Calculated properties

Crystal; Symmetry; Case; Theory; Remark; Result; experimental value
Ag2BeSiO4; Pc; -; r2SCAN; doubtful: it includes the strain energy of another functional's geometry; energy of formation -1.96 eV/atom; -
CoNiGeSi; Pmc21; uniaxial strain ∥ [100]: +3%, transverse dimensions constant; r2SCAN; -; density of states within about 0.2 eV of the Fermi level 0.299 states/eV per atom; -
WReTe4; P-6m2; at 6 GPa; r2SCAN+rVV10; -; "lattice constant a 3.505 Å; lattice constant c 13.12 Å; density 10.47 g/cm³; mean distance to the nearest neighbour 2.682 Å"; -
chromium niobate (CrNbO4); I-4m2; -; LDA+U; -; net moment 0.50 μB/atom; -
CaZrPd4Bi2; R-3m; at 8 GPa; LDA; -; density of states within about 0.2 eV of the Fermi level 0.270 states/eV per atom; -
titanium orthosilicate (TiSiO4); P21; -; PBE; doubtful; mean electron mass 2.27 m_e; -
Cs2Sn2Br3I3; Cmmm; -; PBEsol; -; longest distance from Cs to its first shell of neighbours 4.907 Å; -
B2NP; P3m1; -; PET-OMat-S (machine-learned potential); -; elastic constant C44 162.8 GPa; -
BiSb3Te6; -; freestanding sheet, biaxial in-plane strain ε = +3%; HSEsol; -; ionization energy 5.67 eV; -
Mg2Al5; C2/m; -; LDA; -; mean distance from the Mg site to its 10 nearest neighbours 2.943 Å; -
Mg2STe; P3m1; -; r2SCAN; -; theoretical band gap 2.12 eV; -
Ga4SbAs3; P-43m; on the lattice of In4SbAs3; r2SCANh; doubtful: the run may have ended in a false, metastable or unconverged electronic or spin state; theoretical band gap 0.21 eV; GaAs0.75Sb0.25 (alloy, F-43m): band gap = 1.08 eV (film, 300 K, photoemission)